Calculated properties

Nb2N (space group P-31m), added Mn atom, having taken the site of one N, which it pushed off by r²SCAN -> Mn Bader charge -1.01 e, local magnetic moment on Mn 0 Bohr magnetons, defect relaxation volume 14.2 Å3, minimum Mn-N distance 2.15 Å, minimum Mn-Nb distance 2.33 Å
Rh (rhodium) (space group #225), substitutional Mn, 108-site supercell by r²SCAN -> Mn Bader charge 0.89 e, minimum Mn-Rh distance 2.69 Å, distance of the manganese atom from its nominal lattice position 0.00 Å, number of atoms in the first coordination shell around Mn 12, defect relaxation volume 0.0 Å3, average principal value of the force-dipole tensor 0.1 eV